Simulation summary

r2SCAN run on La3CrAl3Ge2 in P31m, no. 157 finished: density of states N(E) averaged over approximately E_F ± 0.4 eV = 0.351 states/eV per atom, near-E_F spin polarization = -9.63 %, largest local magnetic moment (spin contribution) = 3.406 μ_B
LDA (VWN) run on USiSe in I4/mmm finished: density of states N(E) averaged over approximately E_F ± 0.4 eV = 1.762 states/eV per atom, near-E_F spin polarization = 52.94 %, largest local magnetic moment (spin contribution) = 1.364 μ_B
HSE06 run on Ba3InSb2O9 in P-3m1, no. 164 finished: density of states N(E) averaged over approximately E_F ± 0.4 eV = 0.049 states/eV per atom
PBEsol run on MgY2Ni9 in C2/m, no. 12, Hf_Y, site fraction 1/6 finished: density of states N(E) averaged over approximately E_F ± 0.4 eV = 0.984 states/eV per atom, near-E_F spin polarization = -18.18 %, total spin moment m_s of the cell = 5.057 μ_B, largest local magnetic moment (spin contribution) = 0.307 μ_B
HSE06 run on Ni3ZnSi2 in P6/mmm, Co substituting for Ni, 1 in 18 finished: density of states N(E) averaged over approximately E_F ± 0.4 eV = 0.307 states/eV per atom
HSE06 run on Zr2MoSi2 in P4/mbm, no. 127 finished: density of states N(E) averaged over approximately E_F ± 0.4 eV = 0.287 states/eV per atom
HSE06 run on Zr6AuGa in Pm-3, no. 200 finished: density of states N(E) averaged over approximately E_F ± 0.4 eV = 0.694 states/eV per atom
HISS+SOC run on Sc3Se in Cmcm finished: density of states N(E) averaged over approximately E_F ± 0.4 eV = 0.649 states/eV per atom
optPBE-vdW run on ScZr2Al in P4/mmm, Hf substituting for Zr, 25% Hf finished: density of states N(E) averaged over approximately E_F ± 0.4 eV = 0.979 states/eV per atom
PBEsol run on Sr5Al6 in P-6m2, no. 187, La_Sr (14-fold site), site fraction 1/20 finished: density of states N(E) averaged over approximately E_F ± 0.4 eV = 0.592 states/eV per atom
r2SCAN run on NiCu5Al2 in P4/mmm finished: density of states N(E) averaged over approximately E_F ± 0.4 eV = 0.359 states/eV per atom
HSE06 run on NiAgAl3 in R3m, neutral Ni-on-Al antisite (next to 3 Ni), 35-atom cell finished: density of states N(E) averaged over approximately E_F ± 0.4 eV = 0.367 states/eV per atom
r2SCAN run on UNi2 in P63/mmc, no. 194 finished: density of states N(E) averaged over approximately E_F ± 0.4 eV = 1.355 states/eV per atom, near-E_F spin polarization = 25.75 %, largest local magnetic moment (spin contribution) = 1.264 μ_B
r2SCAN run on Hf2Zr2Co2In5 in P2/m finished: density of states N(E) averaged over approximately E_F ± 0.4 eV = 0.487 states/eV per atom
r2SCAN run on MgNi2Sb in Fm-3m, no. 225, Pb_Sb, site fraction 1/8 finished: density of states N(E) averaged over approximately E_F ± 0.4 eV = 0.440 states/eV per atom
PBEsol run on Hf2CoNi2Si4 in P3m1, no. 156, V_Hf[0] (next to 3 Co), 36 atoms per supercell finished: density of states N(E) averaged over approximately E_F ± 0.4 eV = 0.530 states/eV per atom
r2SCAN run on TiNbMoAl5 in P4/mmm, no. 123, V_Al[0] (next to 6 Al, 2 Mo, 2 Nb and 2 Ti), 32 atoms per supercell finished: density of states N(E) averaged over approximately E_F ± 0.4 eV = 0.506 states/eV per atom
PBEsol+SOC run on FeCoNi8 in P4/m, no. 83 finished: density of states N(E) averaged over approximately E_F ± 0.4 eV = 1.255 states/eV per atom, largest local magnetic moment (spin contribution) = 2.727 μ_B, maximum absolute site-resolved orbital moment m_orb = 0.074 μ_B
AM05 run on HfZrMoIr in F-43m, no. 216 finished: density of states N(E) averaged over approximately E_F ± 0.4 eV = 0.848 states/eV per atom
r2SCAN+SOC run on low-temperature orthorhombic La2CuO4, Ba_La, site fraction 1/8 (remark: doubtful: a missing or small moment may come from starting with too little spin, or none) finished: density of states N(E) averaged over approximately E_F ± 0.4 eV = 0.159 states/eV per atom
PBEsol run on Ta2GaC MAX phase in P63/mmc, no. 194, O_C, site fraction 1/8 finished: density of states N(E) averaged over approximately E_F ± 0.4 eV = 0.383 states/eV per atom
r2SCAN run on RhHg2 in P4/mmm, no. 123, Mg_Hg, site fraction 1/16 finished: density of states N(E) averaged over approximately E_F ± 0.4 eV = 0.382 states/eV per atom
PBEsol run on Ca2RhNi3Sb4 in P-4m2, no. 115, Sb_Ca[0], 30 atoms per supercell finished: density of states N(E) averaged over approximately E_F ± 0.4 eV = 0.564 states/eV per atom
r2SCAN run on HfRhCuZn in F-43m, Nb substituting for Hf, 1 in 8 finished: density of states N(E) averaged over approximately E_F ± 0.4 eV = 0.610 states/eV per atom
r2SCAN run on Sr2N2Cl in C2/c, no. 15 finished: density of states N(E) averaged over approximately E_F ± 0.4 eV = 0.381 states/eV per atom
LDA run on Ba2CuZnO4 in P4/mmm, no. 123, Sb_Cu, site fraction 1/4 finished: density of states N(E) averaged over approximately E_F ± 0.4 eV = 0.250 states/eV per atom
HSE06 run on V11Fe in C2/m, neutral V vacancy (site 2 of 5), 24-atom cell finished: density of states N(E) averaged over approximately E_F ± 0.4 eV = 0.939 states/eV per atom
AM05 run on TiRuAl5 in P4/mmm, no. 123, Au_Ru, site fraction 1/4 finished: density of states N(E) averaged over approximately E_F ± 0.4 eV = 0.445 states/eV per atom
optPBE-vdW run on Sr4ScTi3O12 in Im-3m, neutral Sc-on-Ti antisite, 40-atom cell finished: density of states N(E) averaged over approximately E_F ± 0.4 eV = 0.467 states/eV per atom
r2SCAN+SOC run on B2 RuAl in Pm-3m, no. 221, Sb_Al, 6.25% Sb doping finished: density of states N(E) averaged over approximately E_F ± 0.4 eV = 0.683 states/eV per atom
SOGGA run on ZrTi2N4 in Cmcm, no. 63 finished: density of states N(E) averaged over approximately E_F ± 0.4 eV = 0.102 states/eV per atom
r2SCAN run on LiIrSn4 in Fmmm, Cu substituting for Li, 1 in 4 finished: density of states N(E) averaged over approximately E_F ± 0.4 eV = 0.212 states/eV per atom